We ran r²SCAN+rVV10 on SrSb2O4 (C2/c) and found that its mass density is 6.08 g/cc, its decomposition energy (negative if stable) is 72 meV per atom and its cohesive energy is 4.69 eV atom⁻¹.